Computed values

Formula  Symmetry  Method  Formation energy per atom [eV per atom]
Ni₂AuGa  P4/mmm  HSE  -0.21
Sc₃AuGa₃Si₂  P-62m  r²SCAN  -0.65
Ag2AuTlTiS4  P-42m  GGA-PBEsol  -0.52
ordered Sr₀.₅Ca₀.₅Sb₂  P-1  r2SCAN-L  -0.71
MgYPtGe2  I-4m2  r²SCAN  -0.83
AgCuAl₂Se₄  I-42m  BEEF-vdW  -0.59
PoTeSe₄  P2/m  vdW-DF2  -0.01
LiNbOsSn  F-43m  r²SCAN  -0.37
TaMoRhPt  Pmmm  PET-OMAD-S (machine-learned potential)  -0.48
SrSnAs  Cmcm  GGA-PBEsol  -0.64
TaGe  I4₁md  GGA-PBEsol  -0.07
LiAlS₂  P-4m2  PET-OMAD-S (machine-learned potential)  -1.27